Simulation summary

PET-OMat-S (machine-learned potential) gives Ti₂Fe (#139) (+1.5% biaxial strain in the (110) plane) an energy relative to the unstrained cell of 3.644 meV/atom and a mean in-plane stress, positive in tension of 2.647 GPa. PBEsol gives MgHg₄S₅ (#156) (-3% uniaxial strain along [1-100], other dimensions held) an energy relative to the unstrained cell of 5.867 meV/atom and a uniaxial stress, positive in tension of -2.458 GPa. rigid-ion Morse (force field) predicts that GeSiO₄ (#113) (+1.6% biaxial strain in the (100) plane, other dimensions held) has an energy relative to the unstrained cell of 9.993 meV/atom and a mean in-plane stress, positive in tension of 10.87 GPa. r2SCAN gives CaZnSiGeN4 (I-4) (+1% biaxial strain in the (001) plane) an energy relative to the unstrained cell of 0.932 meV/atom and a mean in-plane stress, positive in tension of 1.241 GPa. PBEsol gives Ca2LaNbO6 (P21/c) (+1% uniaxial strain along [001]) an energy relative to the unstrained cell of 0.430 meV/atom and a uniaxial stress, positive in tension of 1.100 GPa. HSE06 gives Ir₃Fe₃Cu₂ (#65) (-3.6% biaxial strain in the (001) plane, other dimensions held) (remark: doubtful) an energy relative to the unstrained cell of 59.80 meV/atom and a mean in-plane stress, positive in tension of -22.04 GPa. Stillinger-Weber (force field) predicts that HgZnSeTe (#31) (+1% uniaxial strain along [100]) has an energy relative to the unstrained cell of 0.387 meV/atom and a uniaxial stress, positive in tension of 0.447 GPa. PET-OMAD-S (machine-learned potential) predicts that Cd₂Hg₂ZnSe₅ (#119) (+2% uniaxial strain along [001]) has an energy relative to the unstrained cell of 0.893 meV/atom and a uniaxial stress, positive in tension of 0.547 GPa. PBEsol gives In₂Al₅P₅Sb₂ (#160) (-3% uniaxial strain along [11-20]) an energy relative to the unstrained cell of 6.506 meV/atom and a uniaxial stress, positive in tension of -2.784 GPa. LDA gives InGa₃Al₂N₆ (#21) (-3% biaxial strain in the (001) plane) an energy relative to the unstrained cell of 17.46 meV/atom and a mean in-plane stress, positive in tension of -8.444 GPa. PET-OMAD-S (machine-learned potential) gives Na₃Ba₃Sb₂Bi (#189) (+1.2% shear strain between [11-20] and [0001]) an energy relative to the unstrained cell of 0.330 meV/atom and a shear stress of 0.260 GPa. HSE06 predicts that Mo₂Cr₃C₂ (#12) (+2.4% uniaxial strain along [100]) has an energy relative to the unstrained cell of 5.944 meV/atom and a uniaxial stress, positive in tension of 8.153 GPa. PET-MAD-S 1.6 (machine-learned potential) gives Hf3TiCr2Si4 (Amm2) (+2% uniaxial strain along [100], other dimensions held) an energy relative to the unstrained cell of 4.051 meV/atom and a uniaxial stress, positive in tension of 4.237 GPa. EAM (force field) predicts that Co₉AgCu₂ (#2) (-0.5% biaxial strain in the (001) plane) has an energy relative to the unstrained cell of 0.320 meV/atom and a mean in-plane stress, positive in tension of -0.848 GPa. CHGNet 0.3.0 (machine-learned potential) gives Co6HfZr2Si6 (C2/m) (+3.6% shear strain between [010] and [001]) an energy relative to the unstrained cell of 3.472 meV/atom and a shear stress of 2.361 GPa. PET-OMat-S (machine-learned potential) predicts that L12-ordered CoPt₃ (+1% uniaxial strain along [001]) has an energy relative to the unstrained cell of 0.719 meV/atom and a uniaxial stress, positive in tension of 1.576 GPa. PBEsol predicts that MgPb₃Sn₂S₆ (#156) (-1.5% biaxial strain in the (0001) plane) has an energy relative to the unstrained cell of 2.818 meV/atom and a mean in-plane stress, positive in tension of -1.198 GPa. r2SCAN gives baddeleyite-type TiO2 (P21/c) (+3% uniaxial strain along [010]) an energy relative to the unstrained cell of 7.873 meV/atom and a uniaxial stress, positive in tension of 8.950 GPa. PET-OMAD-S (machine-learned potential) gives Cu3AgZn2Si2Te8 (C2) (+0.5% biaxial strain in the (010) plane) an energy relative to the unstrained cell of 0.244 meV/atom and a mean in-plane stress, positive in tension of 0.296 GPa. MACE-MPA-0 (machine-learned potential) gives CuCd2GaS4 (I-42m) (-1% uniaxial strain along [001]) an energy relative to the unstrained cell of 0.301 meV/atom and a uniaxial stress, positive in tension of -0.419 GPa. PET-OMat-S (machine-learned potential) predicts that YbScRh₂Te₂ (#115) (+1% biaxial strain in the (001) plane, other dimensions held) has an energy relative to the unstrained cell of 3.258 meV/atom and a mean in-plane stress, positive in tension of 2.267 GPa. SevenNet-l3i5 (machine-learned potential) predicts that Sr₂RhCdN (#123) (+1% uniaxial strain along [001]) has an energy relative to the unstrained cell of 0.699 meV/atom and a uniaxial stress, positive in tension of 0.943 GPa. LDA gives UCoP₂ (#129) (+3% uniaxial strain along [001], other dimensions held) (remark: doubtful) an energy relative to the unstrained cell of 6.938 meV/atom and a uniaxial stress, positive in tension of 4.268 GPa. SG4 predicts that Ba3Sn5 (Cmcm) (+1% biaxial strain in the (001) plane) has an energy relative to the unstrained cell of 1.363 meV/atom and a mean in-plane stress, positive in tension of 0.725 GPa.